DFT results

## dissociative electron attachment to gas-phase GeF(OH)₃ yielding F⁻ and Ge(OH)₃
r²SCAN-D4//ωB97X-D3(BJ) results
remark: not checked against measurements
thermochemical threshold at 0 K: 2.05 eV

## Cu(acac)2 adsorbed on α-cristobalite SiO2(101) with 4.9 single silanols per nm², coverage 0.61 per nm², intact
r²SCAN+rVV10 results
smallest H-acceptor separation among surface-donated O-H···O hydrogen bonds: 1.72 angstrom
largest change in d(C–O) from the free to the adsorbed molecule: 0.015 angstrom
largest change in d(Cu–O) from the free to the adsorbed molecule: -0.012 angstrom

## surface monovacancy on (321)-oriented bcc Mo, in a larger cell of 144 sites, ideal cut
PBEsol results
remark: the same calculation in r2SCAN missed its lab check on pure metals' adatoms
barrier height for migration along the [1̄11] direction: 1.08 eV

## InGaZnO₄ (amorphous, quench rate = 3 K/ps), Ga atom (bonded to 4 O; 2.89 Å from the defect) at an O vacancy holding two H (charge +2; as one H on metal and a hydroxyl; the missing O was bonded to 3 Ga; nearest metals Ga at 1.6 Å, Ga at 2.1 Å, Ga at 2.7 Å, Ga at 2.9 Å and In at 3.4 Å)
r2SCAN results
remark: not checked against measurements; a learned potential made the glass; includes a lasting rearrangement of the glass; without the cell's charged background, about 0.2 eV higher per unit of positive charge; with the core hole its sign may differ
Ga 1s XPS binding energy shift (initial-state approximation) referenced to the mean of all Ga sites in the defect-free film: -0.11 eV
change in the atom's initial-state Ga 1s binding energy on introducing the defect: -0.07 eV

## freestanding (111)-oriented cubic Fm-3m HfO₂ thin film with a thickness of 5 cation layers, at -1.5% biaxial strain, bare, held to its symmetry
r²SCAN+rVV10 results
remark: not checked against measurements; keeps its phase only while its symmetry is held; the k-mesh can miss a band edge
electron affinity from the bulk CBM, averaged over both surfaces: 2.99 eV

## initially bare TiN(100), after adsorbing 5.6 Cl per nm², reaction Cl(g) → Cl(surface), 0.71 nm² cell
rev-vdW-DF2//r²SCAN+rVV10 results
remark: not checked against measurements
cumulative average reaction energy up to this coverage, starting from zero: -3.72 eV

## pristine Ru(0001) surface, reaction MoO2Cl2 → MoOCl2* + O* (dissociative adsorption), 1.01 nm² cell
r²SCAN+rVV10 results
remark: not checked against measurements
binding energy before reaction (negative if bound): -3.69 eV
best-site reaction energy, separated reactants to product (best of the sites found): -3.50 eV

## Si(100)-(2×1) surface made up of H–Si–Si–OH dimers with all OH groups on one side of the row, band of the rock of CH2 bonded to C and N (mixed with the rock of CH3 bonded to C; rock of CH3 bonded to N; the higher in wavenumber of 2 such; one mode per cell) at the reacting site after the step O-H* + Hf(NEtMe)4 → O-Hf(NEtMe)3* + HNEtMe, 1.2 nm² cell
PBEsol results
remark: not checked against measurements; the product may have lower forms
infrared band strength per cell for out-of-plane polarisation: 6.1 km/mol

## hydroxylated MgO(111), 13.1 bridging OH/nm², reaction OH* + aniline → NHPh* + H2O (surface group's replacement), 0.91 nm² cell
r²SCAN+rVV10 results
remark: the product isn't quite the equation's
Mg-N internuclear distance across the new bond in the optimized product structure: 2.25 angstrom